{"formula": "RbLu3O4F2", "sg": "P-3m1", "xc": "r2SCAN", "magnetic moment [μB per atom]": 0.00}
{"formula": "triclinic C2HN3Cl4", "sg": "P1", "xc": "r²SCAN+D3", "magnetic moment [μB per atom]": 0.00}
{"formula": "tetragonal Cs1 F4 V1", "sg": "P4/mmm", "xc": "HSE06", "magnetic moment [μB per atom]": 0.00}
{"formula": "LuTaN2", "sg": "P63/mmc", "xc": "r2SCAN", "magnetic moment [μB per atom]": 0.00}